DFT results

When the PdPtS2 (100) surface [P2/m] (21.4 Å thick) is calculated with DFT (PBE), the electron affinity is 5.39 eV.
We ran DFT (PBE) on HgS2SeZn2 [P3m1] and found that its elastic constant C33 is 118.0 GPa, its elastic constant C44 is 18.45 GPa and its Poisson's ratio (Hill average) is 0.328.
We ran DFT (PBEsol) on LaMg2O6Ta [R-3] and found that its energy of formation is -2.99 eV/atom.
We ran r2SCAN meta-GGA on a neutral vacancy on the Sc sublattice (VSc) in InO3Sc [R32] (40-site supercell) and found that its calculated widest gap near the Fermi level is 2.907 eV and its calculated gap between filled and empty levels is 0.167 eV.
When the AlAsInP (11-20) surface [R3m] (16.3 Å thick) is calculated with DFT (PBE), the electron affinity is 4.07 eV.
We ran GFN1-xTB (tight binding) on Ge7Si [P-43m] and found that its transverse speed of sound in a polycrystal is 2.727 km/s and its elastic Debye temperature is 313.6 K.
We ran DFT (PBE) on the Pb5SeTe4 (110) surface [I4/mmm] (9.6 Å thick) and found that its electron affinity is 3.62 eV.
When the Ge2Si3Sn (11-20) surface [P3m1] (hydrogen-terminated film, 4.0 Å thick) is calculated with SevenNet-l3i5 (machine-learned potential), the surface energy relative to the bulk and H2 molecules is 0.300 J/m².